Computed values

Formula, Symmetry, System, Method, Remark, Result
Mo, Im-3m, under [110] uniaxial tensile stress, DFT-r2SCAN, this method missed its lab check; in r2SCAN an instability sets in before the peak, "theoretical tensile strength, taken at the first true-stress peak 43.9 GPa; normalised ideal strength σ_id/E 0.149"
Si, Fd-3m, under [100] uniaxial tensile stress, DFT-PBEsol, the same calculation in r2SCAN missed its lab check, "theoretical tensile strength, taken at the first true-stress peak 25.7 GPa"
AlN, P63mc, "ordered substitutional alloy with Ga occupying 1/4 of the Al sites, B4 parent lattice, cell formula Al3GaN4, cell symmetry P3m1, total charge 0, complete (0001) planes of Ga, [0001] tensile test under uniaxial stress conditions", HSE06 on r2SCAN geometries, not checked against measurements; earlier instabilities weren't tested, estimated ideal tensile strength σ_ideal at the r2SCAN peak-stress strain 40.6 GPa
GaAs, F-43m, "ordered alloy with Si on 1 of 8 As sites, neutral Ga8As7Si cell of symmetry F-43m, in tension along [111], other stresses relaxed", RPBE, not checked against measurements; earlier instabilities weren't tested, "theoretical tensile strength, taken at the first true-stress peak 10.0 GPa; engineering strain corresponding to the ideal tensile strength 15 %; solute-induced relative change in the host's ideal strength in tension 4.6 %"